Computed values

Cu4Zn2Si2S6TeSe [Pm] / PBEsol / average distance between Te and its 4 nearest neighbours: 2.505 Å / average distance between Se and its 4 nearest neighbours: 2.369 Å
Ta5W4Mo [P4/mmm], (101) surface, 12.6 Å film / BEEF-vdW / average DOS within approximately ±0.2 eV of the Fermi level: 0.740 states/eV per atom
Ga2AlSb3 [P31m], tin atom occupying an antimony lattice site (Sn_Sb) (next to 4 Ga), site fraction 1/18 / r2SCAN / lattice parameter a: 7.503 Å / unit-cell parameter c: 7.144 Å / average distance from the dopant site to its 4 nearest neighbors: 2.619 Å / relative variation of the volume per atom: -0.045 %
WNi2Co [Ama2] / r2SCAN / compression modulus: 282 GPa
α-cristobalite BeF2 [P4_12_12], neutral fluorine self-interstitial (F_i), 48-site supercell / BEEF-vdW / net spin magnetic moment per cell: 1 Bohr magnetons / maximum local spin moment: 0.348 Bohr magnetons
V12Cr2FeRu [I4/mmm] / r2SCAN / formation energy per atom: -0.08 eV per atom
K2Ni4TeSe3 [Amm2] / r2SCAN / average DOS within approximately ±0.4 eV of the Fermi level: 0.832 states/eV per atom / KNi2Te2–KNi2Se2 mixing energy (I4/mmm endmembers as reference): 1.139 meV per atom
NbRu5Al4 [P4/mmm], (110) surface, 6.4 Å film / HSEsol+SOC / vacuum work function: 4.78 eV
ThRuSi3 [I4mm], neutral Si vacancy (5-fold site), 25-atom cell / HSE06 / average DOS within approximately ±0.4 eV of the Fermi level: 0.246 states/eV per atom
In2AlGa3Se6 [Cm] / rev-vdW-DF2 / calculated VBM–CBM gap: 0.93 eV
MgAg3Ga3 (0001) [R-3], 10.4 Å thick layer / HSE06 / calculated VBM–CBM gap: 0.00 eV
β-V2O5, bromine atom occupying an oxygen lattice site (Br_O) (site 5 of 5), site fraction 1/20 / r²SCAN+D3(BJ) / ΔE_sub: 5.06 eV
Sn2Si5C [Pm], neutral C vacancy, 32-atom cell / r2SCAN / mean radial displacement of the defect's first coordination shell (positive outward): -0.125 Å / largest host-atom relaxation distance: 1.982 Å
YPd3Au4 (100) [I4/mmm], 6.1 Å thick layer / PBEsol / γ_surf: 1.40 J/m²
α-Si3N4, rhenium atom occupying a silicon lattice site (Re_Si) (site 1 of 2), site fraction 1/12 / r2SCAN / net spin magnetic moment per cell: 1 Bohr magnetons / maximum local spin moment: 0.481 Bohr magnetons
Pt4S2Se3Te3, sheet / vdW-DF-cx (remark: doubtful) / electron affinity: 4.25 eV
MgTiO3 [P-1], (010) surface, 9.7 Å film / sX-LDA (remark: doubtful: it includes the strain energy of another functional's geometry) / γ_surf: 1.34 J/m²
SrSnO3 [Imma], phosphorus atom occupying an oxygen lattice site (P_O) (4-fold site), doped with 16.7% phosphorus / r2SCAN / lattice parameter a: 6.165 Å / b: 8.057 Å / unit-cell parameter c: 6.165 Å / average distance from the dopant site to its 2 nearest neighbors: 2.505 Å / relative variation of the volume per atom: 15.31 %
Ti2TaMn3 (101) [P4/mmm], 11.3 Å thick layer / AM05 (remark: doubtful: it includes the strain energy of another functional's geometry) / γ_surf: 3.42 J/m²
AgAsO3 (110) [C2/m], 4.1 Å thick layer / LDA / γ_surf: 0.60 J/m²
Ti4Cu5Ag7 [P-43m] / MACE-MPA-0 (machine-learned potential) / Γ-point frequency of the computational cell's topmost phonon branch: 210.3 cm^-1
LaV6Sn6 (10-11) [P6/mmm], 8.4 Å thick layer / HSE06 / average DOS within approximately ±0.2 eV of the Fermi level: 0.491 states/eV per atom
Zr3Pt2AuAl3 [P31m], neutral gold monovacancy (V_Au), supercell size: 54 atoms, reference: pure elements / HSE06 (remark: doubtful: it includes the strain energy of another functional's geometry) / formation energy E_f: 2.87 eV
Rh2Zn (001) [I4/mmm], 5.5 Å thick layer / r²SCAN+rVV10 / average DOS within approximately ±0.2 eV of the Fermi level: 2.281 states/eV per atom